When the elementary step AlH(CH3)2* → Al(CH3)2* + H* on NiAl(110) (Al/Ni termination, Ni precoverage 22.4 nm⁻²) (0.94 nm² cell) is calculated with harmonic transition-state theory on rev-vdW-DF2 (remark: this method missed its lab check on clean surfaces' barriers), the common logarithm of the reaction probability per molecule striking the surface from the gas at 300 °C is 0.0.

We ran a mean-field microkinetic model on r2SCAN+rVV10//rev-vdW-DF2 (worse than guessing on published processes) on thermal atomic layer deposition of NiSi on Ni/Si-terminated NiSi(111), doses [Ni(Me-amd)2], Si2Cl6, H2 in sequence (doses: 10 Pa for 2 s then 100 Pa for 10 s then 100 Pa for 10 s, with 5 s purges, Me-amd: N,N'-dimethylacetamidinate) (remark: this model missed its lab check; growth from the precursor alone may be false; the precursor already loosens a ligand as it lands; the model has no sink for the precursor's carbon, so any that stays limits growth; unlimited, CVD-like growth from an endless supply of gas, off the film's composition, with solid C favoured) and found that its net per-cycle Si growth at 200 °C is 0.00 atoms/nm² and its net per-cycle Ni growth at 300 °C is 84 atoms/nm².

When randomly placed Nb atoms on Ru sites in Ru in P63/mmc, hexagonal (12.0 per 100 lattice sites) is calculated with r2SCAN on PBEsol geometries, the DOS at EF is 0.78 states/(eV atom).

We ran LC-ωPBE-D3(BJ)/SMD//B3LYP-D4 with no outer waters on the aqueous conversion of [Ga(C6H6NO6)(H2O)2] (octahedral, singlet, ligand bound by 1 amine N and 3 carboxyl O) to [Ga(C6H6NO6)(H2O)] (trigonal bipyramidal, singlet, ligand bound by 1 amine N and 3 carboxyl O) (balanced by liquid water; ligand, in any protonation state: nitrilotriacetate) (remark: not checked against measurements) and found that its standard-state Gibbs free energy change (25 °C) is 6.6 kJ mol⁻¹.

When a C atom (in C9H21O3Ti; bonded to 3 H and C; one of 6 alike) of the adsorbed product of the step O-H* + Ti(OiPr)4 → O-Ti(OiPr)3* + iPrOH on hydroxylated wurtzite ZnO(0001) (5.6 bridging OH/nm²) (coverage 0.92 per nm²) is calculated with PBEsol ΔSCF on r2SCAN+rVV10 geometries (remark: not checked against measurements; the slab has an unscreened polarization field; the product may have lower forms), the core-level C 1s binding-energy shift (relative to C bonded to 3 H and C in gaseous Ti(OiPr)4) is -2.35 eV.

When the etch step (*Si)SiF3 + *Ge-F → *Si-*Ge + SiF4(g), where the two that stay were already bonded before the step (SiF4 leaving, with a neighbour's F; once the site has reacted with 2 F2) on F/Si0.5Ge0.5(100)-(2×1) at a coverage of one F on each dimer atom (at the Si that starts bonded to F at 1.56, F at 1.58, F at 1.60 and Si at 2.33 Å, whose 2.33 Å bond breaks, 1.22 nm² cell) is calculated with rev-vdW-DF2//r2SCAN+rVV10 (remark: r2SCAN+rVV10 missed its lab check on desorption; may include the relief of strain in an etched pit; one random arrangement of the alloy), the ΔE for the reaction giving separated products is -0.32 eV.

When an O atom (bonded to 3 In at 2.01 to 2.22 Å) in amorphous ternary oxide containing indium and gallium in a mole ratio of 1 to 1 (defect-free, quenched sample 7) is calculated with r2SCAN (remark: such values missed their lab check; a learned potential made the glass), the ¹⁷O quadrupole coupling constant (C_Q) is 4.16 MHz and the EFG asymmetry parameter η is 0.58.

We ran LDA on r2SCAN+rVV10 geometries on a polar Pca2_1 Hf0.5Zr0.5O2(001) slab between the O faces of two RuO2(100) electrodes shorted together (8 cation planes thick, ordered alloy, rutile RuO2 strained to fit the film, abrupt single-domain model, polarization counted from cubic fluorite, with 1/2 O added and 1/2 H added for each outermost cation at its top interface, polarized away from the top interface) (remark: not checked against measurements; sensitive to spin; the film became distorted at an interface; sensitive to spin in the reference capacitor; the reference film became distorted at an interface) and found that its n-type Schottky barrier shift at the top interface with respect to the stoichiometric case is 0.12 eV.

We ran LAK on r2SCAN geometries on MgZnO2 (Pmc21) with Ga on 6.25% of the Zn sites (1.3×10²¹ cm⁻³) (ordered alloy, periodic array of neutral dopants, at the undoped r2SCAN lattice, no spin-orbit coupling) (remark: not checked against measurements) and found that its electron Fermi energy (EF − Ec) from the unperturbed host band structure at the same carrier concentration is 1.084 eV and its Fermi-level density of states N(EF) for the same number of electrons in rigid host bands is 2.3e+21 per eV per cm³.

We ran r2SCAN on an O atom (neighbours In at 2.09 Å (which has 6 O), In at 2.12 Å (6 O), In at 2.19 Å (5 O); 3.82 Å from the defect) at interstitial H (charge -1; as H on metal; nearest metals In at 1.9 Å, In at 2.1 Å, In at 2.9 Å, In at 3.3 Å and In at 3.4 Å) in amorphous In2O3 (remark: such values missed their lab check; a learned potential made the glass; usually not the lowest form at this charge) and found that its ¹⁷O quadrupole coupling constant (C_Q) is 3.92 MHz and its EFG asymmetry parameter η is 0.58.

We ran r2SCAN+rVV10//rev-vdW-DF2 on the reaction C2H2* → 2 CH* on Sc/Si-terminated ScSi(010) (axes c < a < b) (remark: not checked against measurements) and found that its ΔEr (each adsorbed species calculated separately) is 0.15 eV.

When Al(N(CH3)2)3 adsorbed on Al/Sc-terminated Al3Sc(111) precovered with 10.3 Sc per nm² (2.03 nm² cell) is calculated with rev-vdW-DF2 (remark: this method missed its lab check on clean surfaces; the surface itself rearranges), the adsorption energy E_ads (negative = bound) is -3.81 eV and the adsorption energy relative to that on the clean surface (positive = destabilized) is -1.77 eV.

When an ordered monolayer of the thiol C18H38S (R-SH → RS* + ½ H2, R = octadecyl) on bare Ni(111) (4.81 molecules per nm², 1 per cell) is calculated with optB88-vdW on rev-vdW-DF2 geometries (remark: not checked against measurements; noisy by about 0.05 eV), the φ (uncoated substrate) is 5.40 eV.

We ran PBE0-D3(BJ)//ωB97X-D3(BJ) on the gas-phase protolysis Cu(P(CH3)3)(acac) + HCl → Cu(P(CH3)3)Cl + Hacac (Hacac: acetylacetone (enol), acac: acetylacetonate) (remark: the same calculation in ωB97M-V missed its lab check on activation energies) and found that its enthalpy barrier at 298 K with respect to the free reactants on the singlet potential energy surface is -39.3 kJ mol⁻¹.

When an O atom (bonded to 4 Zn; 3.97 Å from the defect) at interstitial H (charge -1; as a hydroxyl; nearest metals Zn at 2.4 Å, Zn at 2.7 Å, Zn at 2.7 Å, In at 2.8 Å and In at 2.9 Å) in amorphous ternary oxide containing indium and zinc in a mole ratio of 1 to 3 is calculated with LAK on r2SCAN geometries (remark: such values missed their lab check; a learned potential made the glass; it may ionize in a larger cell; metals trap two of the electrons, and in HSE06 such forms are almost never as stable as charge +1; includes a lasting rearrangement of the glass), the ¹⁷O quadrupole coupling constant (C_Q) is -1.51 MHz.

We ran LDA on an SnS-type monolayer of Sn2SSe (Sn and S above, Sn and Se below) (in a form that is relaxed from a start with the two planes slid opposite ways, and the metals close together between the chalcogens, on the polar form's lattice) (remark: not checked against measurements) and found that its relative energy (polar phase set to zero) is 331.81 meV per 4-atom cell.

We ran RPBE ΔSCF on r2SCAN+rVV10 geometries on a C atom (bonded to H, O and 2 C; one of 4 alike) of intact adsorbed Ti(OiPr)4 on bare Mo(110) (coverage 0.65 per nm²) (remark: not checked against measurements) and found that its core-level C 1s binding-energy shift (relative to C bonded to H, O and 2 C in gaseous Ti(OiPr)4, after adding the adsorbate-free surface's work function) is -0.54 eV.

We ran HSE06 on near-interface N vacancy in Si3N4/GaN(1-100) (2.5 Å into the amorphous Si3N4 from interface 2, at a site bonded to 3 Si) (remark: one site in one model; one charge is only metastable; this method missed its lab check) and found that its thermodynamic charge transition level ε(0/-1) referenced to the GaN valence band maximum is 3.77 eV, its EC − Et (0/-1, GaN) is -0.55 eV, its (0/-1) charge transition level above the VBM of amorphous Si3N4 is 2.80 eV and its trap level (0/-1) below EC of a-Si3N4 is 1.65 eV.

We ran HSE06 on Sn on Ga's site next to a vacancy of Ga in zinc-blende GaAs in F-43m (charge 0, spin 1, about Cs symmetry, nucleus: Sn with 4 As at 2.58 to 2.61 Å, part of the defect, 5.93 Å from the atom with the most spin) (remark: probably depends on the cell's size; the isotropic part lacks core polarization) and found that its ¹¹⁹Sn isotropic hyperfine parameter is -21.7 MHz and its axial component b of the tin-119 hyperfine tensor (A∥ = A_iso + 2b) is -5.53 MHz.

We ran PBEsol on rescaled r2SCAN geometries on a free-standing 2 nm thick (0001) film of Cu2Al3 in P-3m1, trigonal (20 atomic layers, both faces Al-terminated and cut 0.95 Å above the next Cu layer, 300 K, current along [1-100]) (remark: not checked against measurements; run without spin, though it may be magnetic) and found that its width-normalised ballistic conductance for a chemical potential shift of -0.2 eV is 15.7 G₀/nm, its width-normalised ballistic conductance for a chemical potential shift of -0.1 eV is 15.6 G₀/nm, its width-normalised ballistic conductance for a chemical potential shift of +0.1 eV is 15.7 G₀/nm and its width-normalised ballistic conductance for a chemical potential shift of +0.2 eV is 15.1 G₀/nm.

When the aqueous SiH2(GeH3)-GeH3 + F⁻ reaction (Si–Ge cleavage, SiGe cluster model) (2 further explicit waters, etchant at 1 mol/L, associative path) is calculated with ωB97M-V/C-PCM//B3LYP-D4 (remark: this method missed its lab check), the free energy of the pre-reaction complex with respect to the isolated reactants at 25 °C is 42.2 kJ mol⁻¹, the Gibbs free energy of the first transition state (Si-F bond formation) relative to the separated reactants at 25 °C is 49.8 kJ mol⁻¹, the free-energy difference at 25 °C (first intermediate, an adduct, minus separated reactants) is 25.3 kJ mol⁻¹, the ΔG of the second intermediate vs. separated reactants (bond broken, new group bound to the center, 25 °C) is 41.1 kJ mol⁻¹, the free energy of the third intermediate, with the bond cleaved and a new group attached to the centre, with respect to the isolated reactants at 25 °C is 40.8 kJ mol⁻¹ and the relative Gibbs energy of TS4 (hydrogen transfer, 25 °C, separated reactants taken as zero) is 54.8 kJ mol⁻¹.

We ran r2SCAN on an O atom (bonded to 2 In and 1 Ga; 3.14 Å from the defect) at an O vacancy (charge +2; the missing O was bonded to 3 In; nearest metals In at 2.4 Å, In at 2.6 Å, In at 2.8 Å, In at 2.8 Å and Ga at 2.9 Å) in amorphous ternary oxide containing indium and gallium in a mole ratio of 3 to 1 (remark: such values missed their lab check; a learned potential made the glass) and found that its ¹⁷O quadrupole coupling constant (C_Q) is 6.29 MHz and its EFG asymmetry parameter η is 0.24.

We ran r2SCAN-D4/SMD//B3LYP-D4 on the aqueous cleavage of the Si-O bond of Si(OH)3-OAs(OH)2 (a cluster model of arsenic-doped oxide) by H2PO4⁻ (3 further explicit waters, etchant at 1 mol/L, associative path) (remark: this method missed its lab check; the change with temperature is unreliable) and found that its lg(k/s⁻¹) per bond from Eyring theory at 80 °C and c(etchant) = 1 mol/L is 4.7 and its lg(k/s⁻¹) per bond from Eyring theory at 160 °C and c(etchant) = 1 mol/L is 4.3.

When the gas-phase dissociative ionization e⁻ + NbCl4(OSiMe3) → NbCl4⁺ + OSiMe3 + 2 e⁻ is calculated with PBE0-D3(BJ)//ωB97X-D3(BJ) (remark: not checked against measurements), the thermodynamic threshold (T = 0 K) is 11.74 eV.